Relaxed structures from a DFT study of interstitial H near the interface of SiO2 on GaN(1-100)

They can include metastable forms and reference structures, such as a clean host or a free molecule. Learned potentials proposed many of the starting structures, and made any amorphous part.

A periodic cell (Ga80H5N80O70Si35, charge +1), relaxed in r2SCAN:
270
Lattice="12.7344 0 0 0 10.3688 0 -0.7418 0.9081 25.2844" pbc="T T T"
N 10.898 4.704 0.414
Ga 10.911 2.732 0.586
N 4.578 4.844 0.627
Ga 10.939 7.938 0.637
Ga 1.395 8.046 0.599
N 10.858 9.891 0.64
N 1.469 10.035 0.596
Ga 1.409 2.798 0.674
N 7.719 4.612 0.694
N 1.399 4.75 0.662
Ga 7.753 8.019 0.671
Ga 4.599 2.887 0.793
Ga 4.556 8.065 0.79
N 4.628 10.018 0.822
Ga 7.74 2.702 0.939
N 7.707 9.987 0.895
Ga 12.524 0.241 1.483
Ga 9.344 5.365 1.536
Ga 12.484 5.427 1.459
N 12.518 2.191 1.571
Ga 6.179 5.428 1.638
Ga 2.972 5.484 1.582
N 9.351 7.313 1.621
N 12.552 7.378 1.584
Ga 9.355 0.213 1.714
Ga 2.991 0.286 1.679
N 2.987 2.237 1.678
N 9.413 2.157 1.724
N 2.925 7.425 1.665
N 6.174 7.372 1.662
Ga 6.157 0.271 1.823
N 6.118 2.208 1.828
N 12.509 4.79 3.346
Ga 12.513 2.828 3.405
N 2.973 4.815 3.43
N 9.355 4.777 3.417
Ga 12.532 8.012 3.411
N 12.53 9.976 3.371
Ga 9.38 2.825 3.514
Ga 2.97 2.86 3.492
N 6.162 4.804 3.487
Ga 2.942 8.032 3.481
Ga 6.183 8.005 3.486
Ga 9.361 7.973 3.453
N 9.359 9.931 3.523
N 2.97 9.988 3.496
Ga 6.159 2.856 3.596
N 6.158 9.952 3.604
Ga 1.353 5.435 4.326
Ga 10.951 5.422 4.341
Ga 7.779 0.233 4.444
Ga 10.968 0.228 4.375
Ga 1.353 0.258 4.354
Ga 4.548 0.26 4.435
N 1.36 2.212 4.378
N 7.782 2.191 4.448
N 10.969 2.184 4.414
Ga 4.556 5.44 4.379
Ga 7.777 5.425 4.381
N 1.359 7.387 4.407
N 4.558 7.386 4.377
N 7.772 7.37 4.414
N 10.965 7.372 4.392
N 4.542 2.21 4.453
Ga 1.356 2.847 6.208
Ga 10.943 2.835 6.235
N 1.362 4.803 6.19
N 4.568 4.803 6.231
N 7.768 4.791 6.231
N 10.943 4.792 6.205
Ga 1.355 8.036 6.225
Ga 4.604 8.03 6.173
Ga 7.778 8.017 6.242
Ga 10.957 8.013 6.228
N 1.367 9.986 6.211
N 10.956 9.966 6.227
Ga 7.775 2.836 6.266
Ga 4.564 2.852 6.262
N 4.55 9.976 6.266
N 7.765 9.966 6.275
Ga 2.945 0.284 7.12
N 2.952 2.221 7.145
Ga 2.955 5.413 7.117
Ga 6.173 5.431 7.143
N 2.982 7.377 7.107
N -0.211 2.2 7.165
N 6.166 2.203 7.165
N 9.361 2.196 7.187
Ga 9.361 5.423 7.155
Ga 12.519 5.429 7.153
N -0.188 7.386 7.219
N 6.156 7.388 7.161
N 9.372 7.377 7.164
Ga -0.208 10.616 7.158
Ga 6.16 10.618 7.153
Ga 9.368 10.61 7.158
Ga 3.316 8.142 8.768
Ga -0.227 2.834 8.991
Ga 2.953 2.844 8.971
Ga 6.171 2.85 8.99
Ga 9.344 2.835 9.024
N -0.22 4.799 9.006
N 2.943 4.818 8.971
N 6.168 4.804 8.991
N 9.351 4.785 9.002
Ga 6.207 8.026 8.998
Ga 9.367 8.02 8.993
N -0.208 9.968 9
N 2.967 9.986 8.973
N 6.143 9.973 8.983
N 9.352 9.975 8.996
Ga -0.249 8.033 9.058
N 1.373 2.165 9.873
N 4.562 2.206 9.869
Ga 1.365 5.422 9.936
Ga 4.557 5.432 9.874
Ga 7.77 5.401 9.945
N 7.772 7.356 9.879
Ga 4.569 10.63 9.924
Ga 7.74 10.634 9.882
Ga 10.937 10.614 9.928
N 7.738 2.218 9.958
N 10.932 2.201 9.954
Ga 10.919 5.407 9.968
N 4.56 7.395 9.97
N 10.925 7.363 9.975
Ga 1.367 10.569 9.958
H 2.002 7.972 10.14
N 1.198 7.362 10.264
Ga 1.365 2.855 11.659
Ga 4.542 2.857 11.677
N 1.34 4.816 11.743
N 4.54 4.82 11.682
Ga 7.758 8.038 11.666
N 10.933 9.948 11.744
N 4.514 9.968 11.726
N 7.705 9.982 11.677
Ga 7.704 2.839 11.823
Ga 10.929 2.846 11.796
N 7.772 4.781 11.806
N 10.888 4.793 11.819
Ga 10.93 7.998 11.805
N 1.373 9.913 11.789
Ga 4.545 8.043 11.864
Ga 1.334 8.029 12.263
N 2.946 2.227 12.534
N -0.175 2.138 12.629
N 6.216 7.34 12.61
Ga 9.306 10.586 12.607
N 6.077 2.146 12.723
N 9.324 2.149 12.655
Ga 2.962 5.407 12.675
Ga 6.131 5.383 12.662
N 9.295 7.423 12.682
Ga -0.229 10.547 12.722
Ga 2.954 10.623 12.739
Ga 6.123 10.554 12.677
Ga -0.243 5.346 12.788
Ga 9.323 5.439 12.836
N -0.317 7.292 12.995
N 3.061 7.371 13.143
H 9.349 2.421 13.641
Si 2.89 2.86 14.185
O 2.879 4.447 14.176
O 5.974 4.412 14.186
O 6.046 9.537 14.19
O 9.114 9.786 14.202
H 2.89 10.261 14.209
Si 0.027 2.739 14.272
Si 5.754 2.839 14.338
O -0.203 4.319 14.285
Si 6.332 7.966 14.267
Si 9.173 8.192 14.289
O -0.223 9.585 14.286
O 9.46 5.034 14.605
Si 12.089 8.066 14.591
O 1.506 2.283 14.793
O 4.272 2.348 14.832
O 5.179 7.061 14.949
Si 3.606 7.474 14.937
O 7.784 7.601 14.906
O 10.543 7.786 15.016
O 11.645 1.885 15.065
O 6.687 2.148 15.42
O 3.672 8.915 15.711
O 0.116 7.362 15.813
O 2.815 6.443 15.885
Si 9.36 4.698 16.18
O 7.897 4.126 16.529
Si 11.359 2.264 16.613
O 10.377 3.515 16.594
Si 7.271 2.684 16.829
O 8.245 1.455 17.136
O 0.032 2.695 17.264
O 9.633 5.865 17.259
Si 3.886 9.171 17.321
O 10.768 1.008 17.43
Si 0.078 7.594 17.435
Si 2.765 6.416 17.525
O 0.394 9.175 17.588
O 2.788 10.306 17.681
O 1.226 6.592 17.987
O 3.618 7.712 17.992
O 5.285 9.629 18.019
O 6.28 2.923 18.062
Si 9.345 1.052 18.208
O 3.409 5.095 18.186
O 11.459 7.317 18.245
Si 1.426 9.998 18.508
Si 10.106 6.53 18.651
Si 0.416 2.507 18.824
O 9.012 9.997 18.809
O 0.801 0.971 19.101
O 1.62 3.478 19.136
O 8.909 7.484 19.16
O 9.381 2.219 19.333
O 4.13 2.778 19.367
Si 3.094 4.006 19.358
Si 5.719 2.546 19.521
Si 5.623 9.84 19.622
O 11.913 2.94 19.745
O 1.813 9 19.692
O 6.037 1.011 19.866
O 10.43 5.579 19.943
Si 8.539 8.88 19.86
O 6.926 8.969 20.073
Si 10.572 2.377 20.426
O 4.299 9.542 20.53
O 6.359 3.43 20.727
O 3.151 4.636 20.835
Si 2.903 8.755 20.839
O 10.887 0.891 20.945
O 3.276 7.203 20.886
O 8.159 5.321 21.165
O 5.478 5.846 21.219
O 9.418 9.078 21.225
Si 9.757 5.059 21.332
O 10.068 3.473 21.494
Si 6.676 4.793 21.534
Si 3.878 5.879 21.523
O 12.058 8.971 21.775
Si 10.711 9.895 21.79
O 2.065 9.125 22.161
O 10.353 5.746 22.71
Si 0.58 9.275 22.79
O 3.486 5.801 23.105
O 0.32 10.866 23.11
O 6.673 4.678 23.162
O 10.538 10.418 23.307
O 2.637 0.893 23.839
O 8.222 11.051 23.814
O 8.272 6.595 23.937
O 5.438 11.079 23.883
Si 9.879 6.461 24.093
O 5.635 6.833 24.139
Si 1.101 1.288 24.249
Si 6.897 5.852 24.242
O 0.539 8.417 24.158
Si 9.756 1.038 24.275
O 10.107 2.602 24.361
O 0.791 2.852 24.359
Si 4.042 6.632 24.36
O 10.441 7.922 24.361
H 7.08 8.734 24.449
Si 6.872 1.178 24.535
Si 4.038 1.309 24.491
O 4.085 2.904 24.538
O 3.473 8.111 24.512
O 6.969 2.75 24.659
H 0.688 6 24.981

A periodic cell (Ga80H5N80O70Si35, charge +1), relaxed in r2SCAN:
270
Lattice="12.7344 0 0 0 10.3688 0 -0.7418 0.9081 25.2844" pbc="T T T"
N 10.892 4.705 0.413
Ga 10.905 2.732 0.584
N 4.57 4.843 0.623
Ga 10.932 7.938 0.639
Ga 1.392 8.045 0.602
N 10.853 9.891 0.636
N 1.464 10.034 0.594
Ga 1.403 2.797 0.673
N 7.71 4.613 0.694
N 1.394 4.75 0.662
Ga 7.737 8.019 0.68
Ga 4.592 2.887 0.792
Ga 4.547 8.065 0.794
N 4.621 10.018 0.82
Ga 7.732 2.701 0.936
N 7.698 9.987 0.896
Ga 12.52 0.24 1.482
Ga 9.335 5.365 1.534
Ga 12.48 5.426 1.459
N 12.511 2.19 1.567
Ga 6.167 5.429 1.641
Ga 2.966 5.483 1.585
N 9.341 7.313 1.617
N 12.546 7.378 1.583
Ga 9.348 0.213 1.71
Ga 2.985 0.285 1.682
N 2.98 2.236 1.677
N 9.406 2.157 1.72
N 2.919 7.424 1.67
N 6.157 7.372 1.673
Ga 6.147 0.27 1.825
N 6.111 2.208 1.826
N 12.504 4.789 3.344
Ga 12.51 2.827 3.402
N 2.968 4.813 3.431
N 9.347 4.778 3.414
Ga 9.349 7.974 3.448
Ga 12.531 8.011 3.411
N 12.526 9.975 3.368
Ga 9.372 2.826 3.509
Ga 2.965 2.858 3.492
N 6.149 4.805 3.489
Ga 2.938 8.029 3.493
Ga 6.151 8.003 3.504
N 9.35 9.932 3.518
N 2.964 9.985 3.495
Ga 6.146 2.856 3.596
N 6.145 9.952 3.603
Ga 1.349 5.432 4.329
Ga 10.945 5.424 4.332
Ga 7.767 0.234 4.435
Ga 10.962 0.229 4.364
Ga 1.351 0.254 4.358
Ga 4.537 0.252 4.447
N 1.355 2.209 4.376
N 7.774 2.192 4.441
N 10.961 2.185 4.407
Ga 4.543 5.446 4.39
Ga 7.765 5.425 4.375
N 1.352 7.384 4.411
N 4.536 7.391 4.42
N 7.756 7.369 4.401
N 10.956 7.373 4.38
N 4.535 2.206 4.454
Ga 1.363 2.841 6.207
Ga 10.943 2.838 6.224
N 1.361 4.797 6.191
N 4.555 4.8 6.236
N 7.759 4.791 6.227
N 10.939 4.794 6.197
Ga 1.369 8.023 6.239
Ga 7.739 8.018 6.22
Ga 10.958 8.019 6.21
N 1.366 9.978 6.209
N 10.948 9.972 6.219
Ga 4.549 2.847 6.263
Ga 7.762 2.838 6.257
Ga 4.537 8.022 6.253
N 4.542 9.972 6.271
N 7.752 9.968 6.267
N 2.947 2.199 7.144
Ga 2.948 5.435 7.131
Ga 6.16 5.432 7.139
Ga 9.356 5.422 7.134
Ga 12.518 5.436 7.138
N 9.351 7.375 7.11
Ga -0.206 10.615 7.14
Ga 9.355 10.622 7.131
N 6.161 2.202 7.162
N 9.355 2.206 7.18
N 12.518 2.201 7.157
N -0.203 7.389 7.205
N 2.946 7.387 7.203
N 6.142 7.384 7.159
Ga 2.945 10.613 7.153
Ga 6.145 10.615 7.151
Ga 9.313 8.034 8.892
Ga 2.962 2.838 8.96
Ga 6.162 2.848 8.982
Ga -0.213 2.855 8.971
Ga 9.335 2.86 9.007
N -0.219 4.811 8.996
N 2.953 4.796 8.973
N 6.17 4.802 8.989
N 9.356 4.808 8.998
Ga -0.17 8.033 9.044
Ga 6.122 8.026 8.985
N -0.212 9.977 8.99
N 2.953 9.966 8.99
N 6.143 9.974 8.983
N 9.345 9.987 8.979
Ga 2.953 8.021 9.052
N 1.369 2.17 9.858
N 4.566 2.187 9.864
N 10.932 2.246 9.939
Ga 1.376 5.445 9.917
Ga 4.557 5.439 9.872
Ga 7.764 5.421 9.924
N 7.753 7.381 9.852
N 10.919 7.377 9.887
Ga 1.38 10.577 9.929
Ga 4.546 10.597 9.903
Ga 7.729 10.644 9.869
Ga 10.941 10.681 9.85
N 7.743 2.227 9.952
Ga 10.935 5.408 9.958
N 4.546 7.391 9.985
N 1.393 7.393 10.101
Ga 10.525 8.241 11.477
Ga 1.398 2.83 11.638
Ga 7.689 8.057 11.634
Ga 4.559 2.842 11.661
N 1.399 4.788 11.721
N 4.577 4.798 11.68
N 4.531 9.957 11.728
N 7.719 10.002 11.683
N 10.895 10.047 11.696
Ga 7.708 2.861 11.803
Ga 10.955 2.855 11.788
N 7.801 4.801 11.791
N 10.954 4.82 11.832
Ga 4.578 8.023 11.847
N 1.384 9.908 11.759
Ga 1.517 7.998 12.029
N 2.968 2.207 12.53
H 11.971 7.335 12.453
N -0.156 2.11 12.618
N 6.238 7.337 12.63
N 9.287 7.441 12.63
Ga 9.278 10.662 12.641
N 6.099 2.155 12.721
N 9.334 2.206 12.666
Ga 3.015 5.388 12.673
Ga 6.157 5.381 12.654
Ga -0.203 10.513 12.678
Ga 2.966 10.606 12.729
Ga 6.118 10.565 12.674
Ga -0.129 5.223 12.817
Ga 9.36 5.436 12.811
N 0.003 7.171 13.105
N 3.137 7.352 13.121
H 9.352 2.507 13.643
Si 2.907 2.837 14.178
O 2.852 4.426 14.173
O 5.986 4.427 14.187
O -0.241 9.564 14.239
O 6.118 9.551 14.194
O 9.228 9.786 14.205
H 2.877 10.238 14.195
Si 0.053 2.66 14.279
Si 5.775 2.851 14.333
O -0.195 4.239 14.324
Si 6.381 7.977 14.277
Si 9.236 8.193 14.256
O 9.441 5.056 14.586
Si 12.182 8.05 14.616
O 1.538 2.223 14.791
O 4.297 2.35 14.827
Si 3.653 7.482 14.923
O 7.852 7.615 14.886
O 10.622 7.693 14.894
O 5.233 7.082 14.977
O 11.678 1.803 15.072
O 6.72 2.176 15.415
O 3.706 8.928 15.694
O 2.85 6.458 15.874
O 0.161 7.388 15.87
Si 9.373 4.703 16.163
O 10.367 3.479 16.51
Si 11.36 2.242 16.599
O 7.91 4.157 16.552
Si 7.281 2.71 16.835
O 8.246 1.477 17.149
O 9.707 5.852 17.247
O 0.016 2.71 17.259
Si 3.913 9.187 17.306
O 10.769 1.003 17.437
Si 2.806 6.431 17.517
Si 0.115 7.616 17.491
O 0.399 9.203 17.624
O 2.805 10.316 17.656
O 1.276 6.616 18.013
O 3.656 7.729 17.979
O 5.304 9.652 18.013
O 6.273 2.941 18.055
Si 9.346 1.061 18.216
O 3.452 5.109 18.174
O 11.491 7.32 18.282
Si 1.459 10.03 18.512
Si 10.131 6.525 18.655
Si 0.427 2.537 18.815
O 9.011 10.001 18.804
O 0.849 1.013 19.096
O 1.624 3.53 19.094
O 8.923 7.482 19.134
O 9.398 2.23 19.336
Si 3.107 4.024 19.343
O 4.126 2.779 19.362
Si 5.717 2.554 19.517
Si 5.641 9.85 19.62
O 1.849 9.033 19.693
O 11.93 2.95 19.752
Si 8.551 8.874 19.849
O 6.054 1.023 19.859
O 10.435 5.574 19.949
O 6.939 8.967 20.064
Si 10.59 2.38 20.43
O 4.323 9.554 20.536
O 6.354 3.439 20.722
O 3.158 4.65 20.821
Si 2.925 8.769 20.847
O 10.902 0.887 20.932
O 3.292 7.216 20.877
O 8.164 5.315 21.163
O 5.484 5.854 21.22
O 9.435 9.068 21.21
Si 9.761 5.055 21.339
O 10.082 3.471 21.501
Si 6.678 4.796 21.536
Si 3.883 5.889 21.52
O 12.068 8.969 21.773
Si 10.722 9.893 21.784
O 2.075 9.128 22.163
O 10.352 5.747 22.714
Si 0.588 9.275 22.793
O 3.48 5.808 23.098
O 0.319 10.864 23.109
O 6.676 4.678 23.161
O 10.532 10.424 23.294
O 2.632 0.896 23.836
O 8.215 11.045 23.814
O 8.267 6.597 23.936
O 5.431 11.079 23.88
Si 9.874 6.463 24.096
O 5.628 6.83 24.132
Si 6.892 5.853 24.243
O 0.544 8.416 24.158
Si 9.75 1.036 24.272
Si 1.097 1.289 24.25
O 10.098 2.601 24.357
O 0.784 2.852 24.357
Si 4.035 6.633 24.359
O 10.435 7.926 24.359
Si 6.865 1.175 24.535
Si 4.033 1.309 24.491
O 4.08 2.905 24.536
O 3.47 8.112 24.513
H 7.053 8.73 24.458
O 6.965 2.748 24.657
H 0.684 6 24.981

A periodic cell (Ga80H5N80O70Si35, charge -1), relaxed in r2SCAN:
270
Lattice="12.7344 0 0 0 10.3688 0 -0.7418 0.9081 25.2844" pbc="T T T"
N 10.897 4.713 0.402
Ga 10.911 2.741 0.589
N 4.579 4.854 0.618
Ga 10.936 7.945 0.644
Ga 1.397 8.052 0.606
N 10.856 9.9 0.639
N 1.47 10.043 0.59
Ga 1.41 2.804 0.678
N 7.715 4.62 0.684
N 1.401 4.757 0.657
Ga 7.745 8.027 0.684
Ga 4.6 2.895 0.797
Ga 4.555 8.073 0.801
N 4.629 10.027 0.817
Ga 7.739 2.71 0.941
N 7.704 9.997 0.892
Ga 12.526 0.246 1.494
Ga 9.34 5.372 1.539
Ga 12.487 5.431 1.465
N 12.517 2.196 1.562
Ga 2.973 5.489 1.589
N 9.346 7.321 1.614
N 12.551 7.384 1.577
Ga 9.352 0.221 1.72
Ga 2.992 0.292 1.688
N 2.988 2.243 1.672
N 9.411 2.165 1.717
Ga 6.175 5.436 1.651
N 2.925 7.431 1.664
N 6.166 7.38 1.671
Ga 6.154 0.278 1.832
N 6.118 2.217 1.825
N 12.508 4.791 3.333
Ga 12.515 2.828 3.41
N 2.979 4.816 3.419
N 9.349 4.781 3.403
Ga 12.534 8.012 3.42
N 12.532 9.976 3.363
Ga 9.377 2.829 3.518
Ga 2.971 2.861 3.498
N 6.158 4.809 3.485
Ga 2.944 8.031 3.499
Ga 6.162 8.007 3.515
Ga 9.354 7.977 3.46
N 9.354 9.935 3.515
N 2.971 9.989 3.488
Ga 6.154 2.861 3.605
N 6.152 9.956 3.599
Ga 1.358 5.433 4.33
Ga 10.947 5.424 4.338
Ga 10.967 0.226 4.378
Ga 1.357 0.252 4.369
N 1.362 2.208 4.364
N 4.541 2.209 4.448
N 7.779 2.194 4.439
N 10.966 2.183 4.397
Ga 4.55 5.448 4.401
Ga 7.774 5.428 4.392
N 1.359 7.384 4.4
N 4.545 7.394 4.409
N 7.764 7.372 4.404
N 10.96 7.373 4.375
Ga 7.773 0.235 4.45
Ga 4.544 0.255 4.454
Ga 1.364 2.836 6.213
Ga 10.947 2.832 6.232
N 1.374 4.79 6.164
N 4.562 4.8 6.23
N 7.769 4.791 6.226
N 10.935 4.786 6.174
Ga 1.371 8.013 6.249
Ga 7.757 8.012 6.248
Ga 10.956 8.004 6.233
N 1.374 9.969 6.2
N 10.949 9.959 6.211
Ga 4.555 2.848 6.273
Ga 7.772 2.839 6.272
Ga 4.549 8.02 6.259
N 4.548 9.971 6.262
N 7.759 9.966 6.264
N 2.952 2.199 7.136
N 12.524 2.171 7.13
Ga 2.947 5.429 7.147
Ga 12.523 5.411 7.129
N 9.357 7.373 7.131
N 6.166 2.197 7.155
N 9.362 2.201 7.173
Ga 6.169 5.429 7.152
Ga 9.371 5.42 7.172
N -0.198 7.369 7.192
N 2.96 7.384 7.181
N 6.149 7.381 7.155
Ga -0.204 10.593 7.15
Ga 2.95 10.615 7.158
Ga 6.152 10.609 7.159
Ga 9.364 10.616 7.151
N -0.21 4.731 8.916
Ga -0.221 2.807 8.969
Ga 2.952 2.849 8.968
Ga 6.17 2.843 8.991
Ga 9.363 2.852 9.027
N 2.938 4.801 8.97
N 6.177 4.792 8.983
N 9.392 4.796 9.007
Ga 2.973 8.026 9.043
Ga 6.141 8.01 9.005
Ga 9.341 8.032 8.962
N -0.204 9.955 8.976
N 2.965 9.971 8.976
N 6.143 9.963 8.975
N 9.337 9.985 8.97
Ga -0.187 8.003 9.064
N 1.376 2.148 9.848
N 7.754 7.35 9.848
N 4.566 2.183 9.855
N 7.746 2.211 9.942
N 10.937 2.17 9.931
Ga 4.548 5.428 9.87
Ga 7.793 5.395 9.93
N 10.89 7.426 9.902
Ga 1.38 10.56 9.931
Ga 4.549 10.593 9.903
Ga 7.736 10.626 9.868
Ga 10.942 10.586 9.902
Ga 1.295 5.468 9.956
Ga 11.035 5.451 10.02
N 1.441 7.43 10.048
N 4.558 7.38 9.971
H -0.274 6.107 10.909
Ga 1.399 2.827 11.633
Ga 7.779 8.008 11.638
Ga 4.554 2.833 11.659
N 1.458 4.748 11.729
N 4.579 4.787 11.671
N 4.53 9.94 11.72
N 10.946 9.94 11.722
N 7.716 9.954 11.659
Ga 7.715 2.821 11.809
Ga 10.922 2.801 11.78
N 10.811 4.699 11.84
N 7.771 4.761 11.791
Ga 4.572 8.005 11.839
Ga 10.97 7.984 11.756
N 1.382 9.924 11.76
Ga 1.394 8 12
N 2.971 2.192 12.531
N -0.16 2.127 12.603
N 9.315 2.098 12.644
Ga -0.222 5.392 12.584
Ga 6.147 5.358 12.647
N 6.25 7.317 12.609
N 9.326 7.394 12.648
Ga 9.318 10.547 12.586
N 6.091 2.118 12.712
Ga 3.005 5.381 12.667
Ga -0.208 10.537 12.701
Ga 6.135 10.525 12.655
Ga 2.961 10.59 12.721
Ga 9.325 5.401 12.823
N -0.242 7.355 12.943
N 3.107 7.35 13.111
H 9.352 2.378 13.626
Si 0.042 2.811 14.207
Si 2.916 2.846 14.168
O -0.157 4.388 14.162
O 2.982 4.432 14.186
O 6.004 4.383 14.183
O 6.092 9.521 14.187
O 9.15 9.747 14.188
H 2.867 10.242 14.193
Si 5.764 2.811 14.316
Si 6.374 7.947 14.251
Si 9.22 8.151 14.252
O -0.263 9.648 14.304
Si 12.144 8.093 14.527
O 9.415 5.033 14.616
O 1.504 2.329 14.775
O 4.29 2.307 14.831
Si 3.633 7.469 14.881
O 7.827 7.578 14.893
O 11.644 2.001 15.042
O 5.212 7.065 14.956
O 10.601 7.743 14.962
O 6.705 2.133 15.411
O 3.693 8.909 15.685
O 0.168 7.418 15.782
O 2.844 6.455 15.863
Si 9.337 4.725 16.182
Si 11.38 2.343 16.589
O 10.386 3.583 16.649
O 7.891 4.126 16.564
Si 7.266 2.68 16.815
O 8.246 1.461 17.151
O 0.051 2.757 17.261
O 9.579 5.908 17.259
Si 3.899 9.175 17.282
O 10.797 1.073 17.405
Si 0.091 7.618 17.392
Si 2.78 6.438 17.491
O 0.377 9.2 17.605
O 2.794 10.309 17.646
O 6.257 2.908 18.041
O 1.244 6.625 17.963
O 3.633 7.729 17.983
O 5.285 9.653 18.006
Si 9.38 1.082 18.189
O 3.414 5.12 18.18
O 11.474 7.307 18.205
Si 1.438 10.022 18.484
Si 10.112 6.551 18.631
Si 0.427 2.542 18.812
O 9.084 10.018 18.799
O 0.833 1.009 19.073
O 1.614 3.525 19.161
O 8.937 7.514 19.175
O 9.396 2.231 19.335
Si 3.098 4.036 19.35
O 4.115 2.792 19.355
Si 5.705 2.562 19.504
Si 5.629 9.861 19.604
O 11.927 2.957 19.746
O 1.83 9.044 19.685
Si 8.569 8.92 19.847
O 6.022 1.034 19.875
O 10.437 5.598 19.929
O 6.954 9.013 20.041
Si 10.586 2.398 20.424
O 4.322 9.541 20.53
O 6.345 3.465 20.699
O 3.182 4.652 20.833
Si 2.912 8.773 20.827
O 3.269 7.216 20.869
O 10.91 0.919 20.955
O 8.163 5.334 21.15
O 5.489 5.885 21.217
O 9.423 9.119 21.228
Si 9.764 5.083 21.318
O 10.079 3.498 21.488
Si 6.677 4.815 21.522
Si 3.887 5.906 21.519
O 12.066 8.989 21.774
Si 10.724 9.921 21.796
O 2.074 9.135 22.152
O 10.355 5.772 22.697
Si 0.592 9.29 22.789
O 6.675 4.685 23.146
O 3.484 5.828 23.096
O 0.331 10.88 23.103
O 10.546 10.438 23.311
O 2.641 0.907 23.833
O 8.222 11.06 23.812
O 8.27 6.596 23.919
O 5.439 11.094 23.877
Si 9.877 6.472 24.091
O 5.636 6.836 24.118
Si 6.895 5.855 24.237
O 0.548 8.432 24.154
Si 9.755 1.048 24.283
Si 1.105 1.298 24.254
O 10.101 2.614 24.356
O 0.793 2.862 24.355
Si 4.045 6.646 24.362
O 10.428 7.939 24.353
Si 6.872 1.188 24.537
Si 4.04 1.319 24.495
O 4.085 2.916 24.535
O 3.486 8.128 24.51
H 7.059 8.74 24.459
O 6.969 2.761 24.655
H 0.691 6.006 24.976
